Calculations on the reaction HfCp(OMe)3 → Hf(C5H5)(OMe)2* + OMe* (HfCp(OMe)3 = (cyclopentadienyl)trimethoxohafnium) at a full inhibitor layer of acetylacetone (enol) (bound by Hacac → C5H7O2* + ½ H2; 2.7 per nm²) on bare W(110) (1.48 nm² cell, gas at 10 Pa) with transition-state theory on optB88-vdW//r2SCAN+rVV10 (remark: not checked against measurements; with estimated vibrations) yield a log10 of the forward rate constant from the adsorbed state (s⁻¹) at 250 °C of -15.9.
With transition-state theory on optB88-vdW//r2SCAN+rVV10, we obtain for the reaction [C2H5O]* + HfI4 → I* + [C2H5O]HfI3 at a full inhibitor layer of ethanol (bound by EtOH → C2H5O* + ½ H2; 5.7 per nm²), less one molecule per cell, on bare Ru(0001) (1.57 nm² cell, gas at 10 Pa) (remark: not checked against measurements; a lower path may exist; from a constrained structure, not a true saddle; the top may be a constrained point on the way into the layer; with estimated vibrations) a log10 of the forward rate constant from the adsorbed state (s⁻¹) at 250 °C of 8.2.